Al4Cu15 (P4/mmm, tetragonal), +3% biaxial strain in the (001) plane; PET-OMat-S (machine-learned potential); volume 12.8 Å³/atom